DFT results

Within DFT-r2SCAN, AgZnAlF6 (P-31c) is found to have a mean atoms-in-molecules (AIM) charge on Ag of 0.84 e, a mean atoms-in-molecules (AIM) charge on Zn of 1.52 e, a mean atoms-in-molecules (AIM) charge on Al of 2.63 e and a mean atoms-in-molecules (AIM) charge on F of -0.83 e.

Within r²SCAN+rVV10, triclinic C11H14ClNO (P-1) is found to have a mean atoms-in-molecules (AIM) charge on C of 0.18 e, a mean atoms-in-molecules (AIM) charge on H of 0.06 e, a mean atoms-in-molecules (AIM) charge on O of -1.26 e, a mean atoms-in-molecules (AIM) charge on N of -1.31 e and a mean atoms-in-molecules (AIM) charge on Cl of -0.25 e.

orthorhombic IrLu3 (Pnma) was studied in DFT-r2SCAN, where its mean atoms-in-molecules (AIM) charge on Lu equals 1.04 e and its mean atoms-in-molecules (AIM) charge on Ir equals -3.11 e.

Within r²SCAN+U+rVV10, Tl2Mn(SO4)2·6H2O (P21/c) is found to have a mean atoms-in-molecules (AIM) charge on Tl of 0.85 e, a mean atoms-in-molecules (AIM) charge on Mn of 1.61 e, a mean atoms-in-molecules (AIM) charge on H of 0.64 e, a mean atoms-in-molecules (AIM) charge on S of 4.06 e and a mean atoms-in-molecules (AIM) charge on O of -1.37 e.

tetragonal AgPd7Se2 (I4/mmm) was studied in DFT-r2SCAN, where its mean atoms-in-molecules (AIM) charge on Pd equals 0.01 e, its mean atoms-in-molecules (AIM) charge on Ag equals 0.15 e and its mean atoms-in-molecules (AIM) charge on Se equals -0.12 e.

cubic Au4InLa (F-43m) was studied in DFT-r2SCAN, where its mean atoms-in-molecules (AIM) charge on La equals 1.66 e, its mean atoms-in-molecules (AIM) charge on Au equals -0.47 e and its mean atoms-in-molecules (AIM) charge on In equals 0.22 e.

Within DFT-r2SCAN, trigonal Au12La2Si7 (P-3) is found to have a mean atoms-in-molecules (AIM) charge on La of 1.68 e, a mean atoms-in-molecules (AIM) charge on Au of -0.68 e and a mean atoms-in-molecules (AIM) charge on Si of 0.69 e.

Within r²SCAN+rVV10, orthorhombic AuInPtTe3 (Cmcm) is found to have a mean atoms-in-molecules (AIM) charge on Pt of -0.41 e, a mean atoms-in-molecules (AIM) charge on Au of -0.41 e, a mean atoms-in-molecules (AIM) charge on In of 0.74 e and a mean atoms-in-molecules (AIM) charge on Te of 0.03 e.

D024 Pt3Zr (P6_3/mmc) was studied in DFT-r2SCAN, where its mean atoms-in-molecules (AIM) charge on Zr equals 1.97 e and its mean atoms-in-molecules (AIM) charge on Pt equals -0.66 e.

Within DFT-r2SCAN, tetragonal Ge3PdSr (I4mm) is found to have a mean atoms-in-molecules (AIM) charge on Sr of 1.41 e, a mean atoms-in-molecules (AIM) charge on Pd of -0.78 e and a mean atoms-in-molecules (AIM) charge on Ge of -0.21 e.

rhombohedral AgCuGa2 (R3m) was studied in DFT-r2SCAN, where its mean atoms-in-molecules (AIM) charge on Cu equals -0.10 e, its mean atoms-in-molecules (AIM) charge on Ag equals -0.14 e and its mean atoms-in-molecules (AIM) charge on Ga equals 0.12 e.

Within r²SCAN+rVV10, rhombohedral Bi2PbS2Se2 (R-3m) is found to have a mean atoms-in-molecules (AIM) charge on Pb of 1.05 e, a mean atoms-in-molecules (AIM) charge on Bi of 1.17 e, a mean atoms-in-molecules (AIM) charge on Se of -0.66 e and a mean atoms-in-molecules (AIM) charge on S of -1.04 e.

Within DFT-r2SCAN, monoclinic In5Mg5Sn2 (C2/m) is found to have a mean atoms-in-molecules (AIM) charge on Mg of 1.42 e, a mean atoms-in-molecules (AIM) charge on In of -0.80 e and a mean atoms-in-molecules (AIM) charge on Sn of -1.53 e.

Within DFT-r2SCAN, tetragonal MgMn4Ti5 (P4/mmm) is found to have a mean atoms-in-molecules (AIM) charge on Ti of 0.96 e and a mean atoms-in-molecules (AIM) charge on Mn of -1.35 e.

trigonal CdMg2O3 (P-3m1) was studied in DFT-r2SCAN, where its mean atoms-in-molecules (AIM) charge on Mg equals 1.75 e, its mean atoms-in-molecules (AIM) charge on Cd equals 1.22 e and its mean atoms-in-molecules (AIM) charge on O equals -1.57 e.

tetragonal La2NiPt3Si4 (P-4m2) was studied in DFT-r2SCAN, where its mean atoms-in-molecules (AIM) charge on La equals 1.62 e, its mean atoms-in-molecules (AIM) charge on Ni equals -0.30 e, its mean atoms-in-molecules (AIM) charge on Pt equals -1.79 e and its mean atoms-in-molecules (AIM) charge on Si equals 0.61 e.

RbPdSe (C2/m) was studied in r²SCAN+rVV10, where its mean atoms-in-molecules (AIM) charge on Rb equals 0.78 e, its mean atoms-in-molecules (AIM) charge on Pd equals -0.10 e and its mean atoms-in-molecules (AIM) charge on Se equals -0.69 e.

Within DFT-r2SCAN, rhombohedral F12NaRb2Rh3 (R-3m) is found to have a mean atoms-in-molecules (AIM) charge on Rb of 0.94 e, a mean atoms-in-molecules (AIM) charge on Na of 0.90 e, a mean atoms-in-molecules (AIM) charge on Rh of 1.68 e and a mean atoms-in-molecules (AIM) charge on F of -0.65 e.

Within r²SCAN+rVV10, triclinic C12H25NO5 (P1) is found to have a mean atoms-in-molecules (AIM) charge on C of 0.35 e, a mean atoms-in-molecules (AIM) charge on H of 0.13 e, a mean atoms-in-molecules (AIM) charge on O of -1.25 e and a mean atoms-in-molecules (AIM) charge on N of -1.14 e.

Within DFT-r2SCAN, La2Ag3ZnAl4 (P-4m2) is found to have a mean atoms-in-molecules (AIM) charge on La of 1.51 e, a mean atoms-in-molecules (AIM) charge on Ag of -1.88 e, a mean atoms-in-molecules (AIM) charge on Zn of -0.83 e and a mean atoms-in-molecules (AIM) charge on Al of 0.86 e.

Within DFT-r2SCAN, Ba7CuAu4 (Cm) is found to have a mean atoms-in-molecules (AIM) charge on Ba of 1.09 e, a mean atoms-in-molecules (AIM) charge on Cu of -1.37 e and a mean atoms-in-molecules (AIM) charge on Au of -1.57 e.

Within DFT-r2SCAN, La13Zn2 (P-1) is found to have a mean atoms-in-molecules (AIM) charge on La of 0.22 e and a mean atoms-in-molecules (AIM) charge on Zn of -1.45 e.

Chevrel phase Mo6Se8Tb was studied in DFT-r2SCAN, where its mean atoms-in-molecules (AIM) charge on Tb equals 1.92 e, its mean atoms-in-molecules (AIM) charge on Mo equals 0.82 e and its mean atoms-in-molecules (AIM) charge on Se equals -0.85 e.

Ta2Nb5Cr (Pbam) was studied in DFT-r2SCAN, where its mean atoms-in-molecules (AIM) charge on Ta equals -0.10 e, its mean atoms-in-molecules (AIM) charge on Nb equals 0.08 e and its mean atoms-in-molecules (AIM) charge on Cr equals -0.21 e.